LiMgPtAs (lithium magnesium platinum arsenide) (F-43m) by DFT-PBEsol (remark: without LO-TO splitting) → maximum zone-center phonon frequency (no LO-TO splitting) 339 cm⁻¹
Ru<sub>2</sub>IrNi intermetallic (Pmm2) by MACE-MPA-0 (machine-learned potential) → mean atomic volume 13.5 Å³ per atom
In<sub>4</sub>NP<sub>2</sub>As (Pmm2) by DFT-r2SCAN → E<sub>form</sub> -0.19 eV/atom
RbCsAu<sub>4</sub>P<sub>2</sub> (rubidium cesium gold phosphide) (I-4m2) by DFT-HSE06 → computed minimum direct energy gap 1.515 eV
SrMgAgZn intermetallic (R3m) by DFT-HSE06 → mean atomic volume 26.8 Å³ per atom
ReMoB<sub>2</sub> (rhenium molybdenum boride) (Amm2) by DFT-PBEsol → N(E) within ~0.2 eV of E<sub>F</sub> 0.444 states/eV per atom, average v<sub>F</sub> 6.135 10⁵ m/s, shear modulus (VRH average) 168.1 GPa, Young's modulus E in the Hill approximation 434.4 GPa, isotropic Poisson ratio (VRH) 0.292, speed of sound (longitudinal, polycrystalline) 6.747 km/s
Na2LiBrI2 (Cmcm) by DFT-PBEsol → shear modulus (VRH average) 11.22 GPa, Young's modulus E in the Hill approximation 28.23 GPa, Γ-point frequency of the computational cell's topmost phonon branch 192.1 cm⁻¹, isotropic Poisson ratio (VRH) 0.259, speed of sound (longitudinal, polycrystalline) 3.021 km/s, polycrystalline shear wave velocity 1.724 km/s
TaW<sub>2</sub>Si<sub>6</sub> (tantalum tungsten silicide) (C222) by DFT-r2SCAN → computed electronic band gap 0.00 eV